crystal & system & functional & remark & result \\
\hline
gas-phase reaction Mo(cyclo[CH2CHCHCHCHCHCH])(CO)2 + Si(CH3)(OSiH3)3 → Mo(cyclo[CH2CHCHCHCHCHCH])(Si(OSiH3)3)(CH3)(CO)2 & second reactant: a molecular model of a methyl; surface modeled: a low-k organosilicate & transition-state theory with Eckart tunneling on PBE0-D3(BJ)//ωB97X-D3(BJ) & not checked against measurements & log10 of the bimolecular rate constant in cm³/(molecule·s) at 100 °C (high-pressure limit) -20.0; log10 of the bimolecular rate constant in cm³/(molecule·s) at 200 °C (high-pressure limit) -19.5; log10 of the bimolecular rate constant in cm³/(molecule·s) at 300 °C (high-pressure limit) -19.1; log10 of the bimolecular rate constant in cm³/(molecule·s) at 400 °C (high-pressure limit) -18.9 \\
gas-phase insertion Pt(MeCp)(CH3)3 + SiHCl → Pt(SiHClCH3)(MeCp)(CH3)2 & - & transition-state theory with Eckart tunneling on r2SCAN-D4//ωB97X-D3(BJ) & the same calculation in ωB97M-V missed its lab check on rates; may be far slower at low pressure & log10 of the bimolecular rate constant in cm³/(molecule·s) at 100 °C (high-pressure limit) -13.5; log10 of the bimolecular rate constant in cm³/(molecule·s) at 200 °C (high-pressure limit) -13.9; log10 of the bimolecular rate constant in cm³/(molecule·s) at 300 °C (high-pressure limit) -14.2; log10 of the bimolecular rate constant in cm³/(molecule·s) at 400 °C (high-pressure limit) -14.3 \\
the gas-phase protolysis Ru(MeCp)2 + CH3OH → Ru(CH3O)(MeCp) + MeCpH & MeCpH: 1-methylcyclopentadiene & transition-state theory with Eckart tunneling on PW6B95-D3(BJ)//ωB97X-D3(BJ) & the same calculation in ωB97M-V missed its lab check on rates & log10 of the bimolecular rate constant in cm³/(molecule·s) at 100 °C (high-pressure limit) -43.1; log10 of the bimolecular rate constant in cm³/(molecule·s) at 200 °C (high-pressure limit) -36.6; log10 of the bimolecular rate constant in cm³/(molecule·s) at 300 °C (high-pressure limit) -32.6; log10 of the bimolecular rate constant in cm³/(molecule·s) at 400 °C (high-pressure limit) -29.8 \\
the gas-phase protolysis Al(C2H5)(CH3O)2 + CH3OH → Al(CH3O)3 + C2H6 & - & transition-state theory with Eckart tunneling on CCSD(T)//ωB97X-D3(BJ) & the same calculation in ωB97M-V missed its lab check on rates; overstated, as the saddle lies below the reactants & log10 of the bimolecular rate constant in cm³/(molecule·s) at 100 °C (high-pressure limit) -13.5; log10 of the bimolecular rate constant in cm³/(molecule·s) at 200 °C (high-pressure limit) -13.7; log10 of the bimolecular rate constant in cm³/(molecule·s) at 300 °C (high-pressure limit) -13.9; log10 of the bimolecular rate constant in cm³/(molecule·s) at 400 °C (high-pressure limit) -13.9 \\
gas-phase protolysis Cu(dmap)2 + CH3OH → Cu(CH3O)(dmap) + Hdmap & Hdmap: 1-dimethylamino-2-propanol, dmap: 1-dimethylamino-2-propoxide & transition-state theory with Eckart tunneling on ωB97M-V//ωB97X-D3(BJ) & this method missed its lab check on rates; in ωB97M-V at 300 °C it's limited by the products' separation, so only an upper bound; overstated, as the saddle lies below the reactants & log10 of the bimolecular rate constant in cm³/(molecule·s) at 100 °C (high-pressure limit) -19.7; log10 of the bimolecular rate constant in cm³/(molecule·s) at 200 °C (high-pressure limit) -17.0; log10 of the bimolecular rate constant in cm³/(molecule·s) at 300 °C (high-pressure limit) -15.3; log10 of the bimolecular rate constant in cm³/(molecule·s) at 400 °C (high-pressure limit) -14.8 \\
gas-phase ligand-exchange reaction V(N(CH3)2)4 + SiH2Cl2 → V(N(CH3)2)3Cl + SiH2ClN(CH3)2 & - & transition-state theory with Eckart tunneling on PBE0-D3(BJ)//ωB97X-D3(BJ) & not checked against measurements; part of the path wasn't followed, so the barrier may be higher & log10 of the bimolecular rate constant in cm³/(molecule·s) at 100 °C (high-pressure limit) -20.0; log10 of the bimolecular rate constant in cm³/(molecule·s) at 200 °C (high-pressure limit) -19.2; log10 of the bimolecular rate constant in cm³/(molecule·s) at 300 °C (high-pressure limit) -18.6; log10 of the bimolecular rate constant in cm³/(molecule·s) at 400 °C (high-pressure limit) -18.2 \\
gas-phase reaction of CuI with H2O giving the oxidative-addition product CuH(OH)I & - & transition-state theory with Eckart tunneling on ωB97M-V//ωB97X-D3(BJ) & this method missed its lab check on rates; part of the path wasn't followed, so the barrier may be higher; needs a change of spin, so may be far slower; may be far slower at low pressure; a path in another spin may be far faster & log10 of the HPL rate coefficient (cm³ molecule⁻¹ s⁻¹) on the triplet PES at 100 °C -53.9; log10 of the HPL rate coefficient (cm³ molecule⁻¹ s⁻¹) on the triplet PES at 200 °C -45.0; log10 of the HPL rate coefficient (cm³ molecule⁻¹ s⁻¹) on the triplet PES at 300 °C -39.1; log10 of the HPL rate coefficient (cm³ molecule⁻¹ s⁻¹) on the triplet PES at 400 °C -34.9 \\
the gas-phase protolysis MoI4 + CH3OH → Mo(CH3O)I3 + HI & - & transition-state theory with Eckart tunneling on r2SCAN-D4//ωB97X-D3(BJ) & the same calculation in ωB97M-V missed its lab check on rates & log10 of the bimolecular rate constant in cm³/(molecule·s) at 100 °C (high-pressure limit) -17.7; log10 of the bimolecular rate constant in cm³/(molecule·s) at 200 °C (high-pressure limit) -16.9; log10 of the bimolecular rate constant in cm³/(molecule·s) at 300 °C (high-pressure limit) -16.3; log10 of the bimolecular rate constant in cm³/(molecule·s) at 400 °C (high-pressure limit) -15.8 \\
reaction SiH2I2(g) + SiHCl3(g) → SiHI2SiCl3(g) + H2(g) & - & transition-state theory with Eckart tunneling on PW6B95-D3(BJ)//ωB97X-D3(BJ) & not checked against measurements & log10 of the bimolecular rate constant in cm³/(molecule·s) at 100 °C (high-pressure limit) -50.2; log10 of the bimolecular rate constant in cm³/(molecule·s) at 200 °C (high-pressure limit) -42.8; log10 of the bimolecular rate constant in cm³/(molecule·s) at 300 °C (high-pressure limit) -37.9; log10 of the bimolecular rate constant in cm³/(molecule·s) at 400 °C (high-pressure limit) -34.4 \\
gas-phase reaction MoO2(OH)Br + H2O → MoO2(OH)2 + HBr & - & transition-state theory with Eckart tunneling on r2SCAN-D4//ωB97X-D3(BJ) & the same calculation in ωB97M-V missed its lab check on rates & log10 of the bimolecular rate constant in cm³/(molecule·s) at 100 °C (high-pressure limit) -18.7; log10 of the bimolecular rate constant in cm³/(molecule·s) at 200 °C (high-pressure limit) -17.7; log10 of the bimolecular rate constant in cm³/(molecule·s) at 300 °C (high-pressure limit) -16.9; log10 of the bimolecular rate constant in cm³/(molecule·s) at 400 °C (high-pressure limit) -16.4 \\
the gas-phase protolysis HfCl4 + CH3CH(CH3)OH → Hf(CH3CH(CH3)O)Cl3 + HCl & - & transition-state theory with Eckart tunneling on PW6B95-D3(BJ)//ωB97X-D3(BJ) & the same calculation in ωB97M-V missed its lab check on rates & log10 of the bimolecular rate constant in cm³/(molecule·s) at 100 °C (high-pressure limit) -14.4; log10 of the bimolecular rate constant in cm³/(molecule·s) at 200 °C (high-pressure limit) -14.4; log10 of the bimolecular rate constant in cm³/(molecule·s) at 300 °C (high-pressure limit) -14.5; log10 of the bimolecular rate constant in cm³/(molecule·s) at 400 °C (high-pressure limit) -14.5 \\
ligand-exchange reaction SiH2I2 + Si(CH3)3[N(CH3)2] → SiH2IN(CH3)2 + SiI(CH3)3 in the gas phase & - & transition-state theory with Eckart tunneling on PBE0-D3(BJ)//ωB97X-D3(BJ) & not checked against measurements & log10 of the bimolecular rate constant in cm³/(molecule·s) at 100 °C (high-pressure limit) -29.6; log10 of the bimolecular rate constant in cm³/(molecule·s) at 200 °C (high-pressure limit) -26.9; log10 of the bimolecular rate constant in cm³/(molecule·s) at 300 °C (high-pressure limit) -25.2; log10 of the bimolecular rate constant in cm³/(molecule·s) at 400 °C (high-pressure limit) -23.9 \\
gas-phase reaction WCl5 + cyclo[OSiH2OSiH2OSiH2OSiH2] → W(OSiH2OSiH2OSiH2OSiH2Cl)Cl4 & second reactant: a molecular model of a siloxane ring of four Si; surface modeled: silica & transition-state theory with Eckart tunneling on PW6B95-D3(BJ)//ωB97X-D3(BJ) (ωB97X-V for some structures) & not checked against measurements; strong spin-orbit coupling is left out & log10 of the bimolecular rate constant in cm³/(molecule·s) at 100 °C (high-pressure limit) -19.0; log10 of the bimolecular rate constant in cm³/(molecule·s) at 200 °C (high-pressure limit) -18.4; log10 of the bimolecular rate constant in cm³/(molecule·s) at 300 °C (high-pressure limit) -17.9; log10 of the bimolecular rate constant in cm³/(molecule·s) at 400 °C (high-pressure limit) -17.5 \\
gas-phase reaction B(CH3)(OH)2 + H2O → B(OH)3 + CH4 & - & transition-state theory with Eckart tunneling on ωB97M-V//ωB97X-D3(BJ) & this method missed its lab check on rates & log10 of the bimolecular rate constant in cm³/(molecule·s) at 100 °C (high-pressure limit) -34.0; log10 of the bimolecular rate constant in cm³/(molecule·s) at 200 °C (high-pressure limit) -29.8; log10 of the bimolecular rate constant in cm³/(molecule·s) at 300 °C (high-pressure limit) -26.9; log10 of the bimolecular rate constant in cm³/(molecule·s) at 400 °C (high-pressure limit) -24.8 \\
the gas-phase oxidative addition PtCl2(CO)2 + GeH4 → PtH(GeH3)Cl2(CO)2 & - & transition-state theory with Eckart tunneling on ωB97M-V//ωB97X-D3(BJ) & this method missed its lab check on rates; may be far slower at low pressure & log10 of the bimolecular rate constant in cm³/(molecule·s) at 100 °C (high-pressure limit) -23.6; log10 of the bimolecular rate constant in cm³/(molecule·s) at 200 °C (high-pressure limit) -21.3; log10 of the bimolecular rate constant in cm³/(molecule·s) at 300 °C (high-pressure limit) -19.8; log10 of the bimolecular rate constant in cm³/(molecule·s) at 400 °C (high-pressure limit) -18.7 \\
gas-phase oxidative addition Cu(hfac) + CH3OH → CuH(CH3O)(hfac) & hfac: hexafluoroacetylacetonate & transition-state theory with Eckart tunneling on ωB97M-V//ωB97X-D3(BJ) & this method missed its lab check on rates; in ωB97M-V at 300 °C it's limited by the product's own Gibbs energy, so only an upper bound; a species has a lower, rearranged form; may be far slower at low pressure & log10 of the bimolecular rate constant in cm³/(molecule·s) at 100 °C (high-pressure limit) -33.1; log10 of the bimolecular rate constant in cm³/(molecule·s) at 200 °C (high-pressure limit) -29.2; log10 of the bimolecular rate constant in cm³/(molecule·s) at 300 °C (high-pressure limit) -26.7; log10 of the bimolecular rate constant in cm³/(molecule·s) at 400 °C (high-pressure limit) -24.8 \\
gas-phase reaction of ZrF4 with CH3CH(CH3)OH to form Zr(CH3CH(CH3)O)F3 by proton transfer and HF elimination & - & transition-state theory with Eckart tunneling on CCSD(T)//ωB97X-D3(BJ) & the same calculation in ωB97M-V missed its lab check on rates; overstated, as the saddle lies below the reactants; its basis overbinds saddles with such heavy atoms, so the barrier is probably too low & log10 of the bimolecular rate constant in cm³/(molecule·s) at 100 °C (high-pressure limit) -13.2; log10 of the bimolecular rate constant in cm³/(molecule·s) at 200 °C (high-pressure limit) -13.6; log10 of the bimolecular rate constant in cm³/(molecule·s) at 300 °C (high-pressure limit) -13.8; log10 of the bimolecular rate constant in cm³/(molecule·s) at 400 °C (high-pressure limit) -14.0 \\
gas-phase insertion NbH3Cp2 + SiF2 → NbH2(SiHF2)Cp2 & - & transition-state theory with Eckart tunneling on PW6B95-D3(BJ)//ωB97X-D3(BJ) & the same calculation in ωB97M-V missed its lab check on rates; overstated, as the saddle lies below the reactants; may be far slower at low pressure & log10 of the bimolecular rate constant in cm³/(molecule·s) at 100 °C (high-pressure limit) -12.1; log10 of the bimolecular rate constant in cm³/(molecule·s) at 200 °C (high-pressure limit) -12.7; log10 of the bimolecular rate constant in cm³/(molecule·s) at 300 °C (high-pressure limit) -13.1; log10 of the bimolecular rate constant in cm³/(molecule·s) at 400 °C (high-pressure limit) -13.4 \\
the gas-phase protolysis ZnH(C2H5) + H2 → ZnH2 + C2H6 & - & transition-state theory with Eckart tunneling on ωB97M-V//ωB97X-D3(BJ) & this method missed its lab check on rates & log10 of the bimolecular rate constant in cm³/(molecule·s) at 100 °C (high-pressure limit) -33.9; log10 of the bimolecular rate constant in cm³/(molecule·s) at 200 °C (high-pressure limit) -29.4; log10 of the bimolecular rate constant in cm³/(molecule·s) at 300 °C (high-pressure limit) -26.3; log10 of the bimolecular rate constant in cm³/(molecule·s) at 400 °C (high-pressure limit) -24.1 \\
protolysis MoO2I2 + CH3CH(CH3)OH → MoO2(CH3CH(CH3)O)I + HI (gas phase) & - & transition-state theory with Eckart tunneling on r2SCAN-D4//ωB97X-D3(BJ) & the same calculation in ωB97M-V missed its lab check on rates & log10 of the bimolecular rate constant in cm³/(molecule·s) at 100 °C (high-pressure limit) -18.4; log10 of the bimolecular rate constant in cm³/(molecule·s) at 200 °C (high-pressure limit) -17.9; log10 of the bimolecular rate constant in cm³/(molecule·s) at 300 °C (high-pressure limit) -17.5; log10 of the bimolecular rate constant in cm³/(molecule·s) at 400 °C (high-pressure limit) -17.2 \\
the gas-phase ligand exchange SiF4 + GeH4 → SiHF3 + GeH3F & - & transition-state theory with Eckart tunneling on PW6B95-D3(BJ)//ωB97X-D3(BJ) & not checked against measurements & log10 of the bimolecular rate constant in cm³/(molecule·s) at 100 °C (high-pressure limit) -38.3; log10 of the bimolecular rate constant in cm³/(molecule·s) at 200 °C (high-pressure limit) -32.7; log10 of the bimolecular rate constant in cm³/(molecule·s) at 300 °C (high-pressure limit) -29.1; log10 of the bimolecular rate constant in cm³/(molecule·s) at 400 °C (high-pressure limit) -26.5 \\
the gas-phase ligand exchange WOCl4 + GeH4 → WH(O)Cl3 + GeH3Cl & - & transition-state theory with Eckart tunneling on ωB97M-V//ωB97X-D3(BJ) & not checked against measurements; part of the path wasn't followed, so the barrier may be higher & log10 of the bimolecular rate constant in cm³/(molecule·s) at 100 °C (high-pressure limit) -26.5; log10 of the bimolecular rate constant in cm³/(molecule·s) at 200 °C (high-pressure limit) -23.7; log10 of the bimolecular rate constant in cm³/(molecule·s) at 300 °C (high-pressure limit) -21.8; log10 of the bimolecular rate constant in cm³/(molecule·s) at 400 °C (high-pressure limit) -20.5 \\
gas-phase protolysis Ti(N(CH3)2)2Cl2 + CH3OH → Ti(N(CH3)2)2(CH3O)Cl + HCl & - & transition-state theory with Eckart tunneling on PW6B95-D3(BJ)//ωB97X-D3(BJ) & the same calculation in ωB97M-V missed its lab check on rates & log10 of the bimolecular rate constant in cm³/(molecule·s) at 100 °C (high-pressure limit) -17.6; log10 of the bimolecular rate constant in cm³/(molecule·s) at 200 °C (high-pressure limit) -17.0; log10 of the bimolecular rate constant in cm³/(molecule·s) at 300 °C (high-pressure limit) -16.6; log10 of the bimolecular rate constant in cm³/(molecule·s) at 400 °C (high-pressure limit) -16.3 \\
gas-phase reaction AlHCl2 + H2 → AlH2Cl + HCl & - & transition-state theory with Eckart tunneling on PW6B95-D3(BJ)//ωB97X-D3(BJ) & the same calculation in ωB97M-V missed its lab check on rates & log10 of the bimolecular rate constant in cm³/(molecule·s) at 100 °C (high-pressure limit) -31.0; log10 of the bimolecular rate constant in cm³/(molecule·s) at 200 °C (high-pressure limit) -26.9; log10 of the bimolecular rate constant in cm³/(molecule·s) at 300 °C (high-pressure limit) -24.1; log10 of the bimolecular rate constant in cm³/(molecule·s) at 400 °C (high-pressure limit) -22.2 \\
gas-phase reaction TaBr3F2 + HF → TaBr2F3 + HBr & - & transition-state theory with Eckart tunneling on ωB97M-V//ωB97X-D3(BJ) & this method missed its lab check on rates & log10 of the bimolecular rate constant in cm³/(molecule·s) at 100 °C (high-pressure limit) -12.3; log10 of the bimolecular rate constant in cm³/(molecule·s) at 200 °C (high-pressure limit) -12.4; log10 of the bimolecular rate constant in cm³/(molecule·s) at 300 °C (high-pressure limit) -12.5; log10 of the bimolecular rate constant in cm³/(molecule·s) at 400 °C (high-pressure limit) -12.5 \\
gas-phase reaction of WCl5 with CH3C(O)OH to form W(CH3C(O)O)Cl4 by proton transfer and HCl elimination & - & transition-state theory with Eckart tunneling on PW6B95-D3(BJ)//ωB97X-D3(BJ) & the same calculation in ωB97M-V missed its lab check on rates; part of the path wasn't followed, so the barrier may be higher; overstated, as the saddle lies below the reactants; strong spin-orbit coupling is left out & log10 of the bimolecular rate constant in cm³/(molecule·s) at 100 °C (high-pressure limit) -14.3; log10 of the bimolecular rate constant in cm³/(molecule·s) at 200 °C (high-pressure limit) -14.2; log10 of the bimolecular rate constant in cm³/(molecule·s) at 300 °C (high-pressure limit) -14.1; log10 of the bimolecular rate constant in cm³/(molecule·s) at 400 °C (high-pressure limit) -14.0 \\
the gas-phase addition Ta((CH3)3CN)(N(CH3)2)3 + SiH2Cl2 → Ta(SiH2ClNC(CH3)3)(N(CH3)2)3Cl & - & transition-state theory with Eckart tunneling on PBE0-D3(BJ)//ωB97X-D3(BJ) & not checked against measurements; overstated, as the saddle lies below the reactants; may be far slower at low pressure & log10 of the bimolecular rate constant in cm³/(molecule·s) at 100 °C (high-pressure limit) -16.5; log10 of the bimolecular rate constant in cm³/(molecule·s) at 200 °C (high-pressure limit) -16.5; log10 of the bimolecular rate constant in cm³/(molecule·s) at 300 °C (high-pressure limit) -16.5; log10 of the bimolecular rate constant in cm³/(molecule·s) at 400 °C (high-pressure limit) -16.4 \\
gas-phase reaction WCl5F + HF → WCl4F2 + HCl & - & transition-state theory with Eckart tunneling on CCSD(T)//ωB97X-D3(BJ) & the same calculation in ωB97M-V missed its lab check on rates; its basis overbinds saddles with such heavy atoms, so the barrier is probably too low & log10 of the bimolecular rate constant in cm³/(molecule·s) at 100 °C (high-pressure limit) -25.0; log10 of the bimolecular rate constant in cm³/(molecule·s) at 200 °C (high-pressure limit) -22.5; log10 of the bimolecular rate constant in cm³/(molecule·s) at 300 °C (high-pressure limit) -20.9; log10 of the bimolecular rate constant in cm³/(molecule·s) at 400 °C (high-pressure limit) -19.7 \\
gas-phase reaction ReCl5 + H2O2 → Re(OOH)Cl4 + HCl & - & transition-state theory with Eckart tunneling on PBE0-D3(BJ)//ωB97X-D3(BJ) & the same calculation in ωB97M-V missed its lab check on rates; strong spin-orbit coupling is left out & log10 of the bimolecular rate constant in cm³/(molecule·s) at 100 °C (high-pressure limit) -15.6; log10 of the bimolecular rate constant in cm³/(molecule·s) at 200 °C (high-pressure limit) -15.3; log10 of the bimolecular rate constant in cm³/(molecule·s) at 300 °C (high-pressure limit) -15.1; log10 of the bimolecular rate constant in cm³/(molecule·s) at 400 °C (high-pressure limit) -14.9 \\
gas-phase ligand-exchange reaction ZrHF3 + SiH4 → ZrH2F2 + SiH3F & - & transition-state theory with Eckart tunneling on PBE0-D3(BJ)//ωB97X-D3(BJ) & not checked against measurements & log10 of the bimolecular rate constant in cm³/(molecule·s) at 100 °C (high-pressure limit) -26.7; log10 of the bimolecular rate constant in cm³/(molecule·s) at 200 °C (high-pressure limit) -23.9; log10 of the bimolecular rate constant in cm³/(molecule·s) at 300 °C (high-pressure limit) -22.0; log10 of the bimolecular rate constant in cm³/(molecule·s) at 400 °C (high-pressure limit) -20.7 \\
the gas-phase protolysis Ta(N(CH3)2)5 + CH3OH → Ta(N(CH3)2)4(CH3O) + HN(CH3)2 & - & transition-state theory with Eckart tunneling on PW6B95-D3(BJ)//ωB97X-D3(BJ) & the same calculation in ωB97M-V missed its lab check on rates; overstated, as the saddle lies below the reactants & log10 of the bimolecular rate constant in cm³/(molecule·s) at 100 °C (high-pressure limit) -13.7; log10 of the bimolecular rate constant in cm³/(molecule·s) at 200 °C (high-pressure limit) -14.1; log10 of the bimolecular rate constant in cm³/(molecule·s) at 300 °C (high-pressure limit) -14.3; log10 of the bimolecular rate constant in cm³/(molecule·s) at 400 °C (high-pressure limit) -14.4 \\
homogeneous gas-phase step Sb(N(CH3)2)3 + H ⟶ H2 + Sb(CH3NCH2)(N(CH3)2)2 & - & transition-state theory with Eckart tunneling on PW6B95-D3(BJ)//ωB97X-D3(BJ) & - & log10 of the bimolecular rate constant in cm³/(molecule·s) at 100 °C (high-pressure limit) -10.7; log10 of the bimolecular rate constant in cm³/(molecule·s) at 200 °C (high-pressure limit) -10.7; log10 of the bimolecular rate constant in cm³/(molecule·s) at 300 °C (high-pressure limit) -10.6; log10 of the bimolecular rate constant in cm³/(molecule·s) at 400 °C (high-pressure limit) -10.5 \\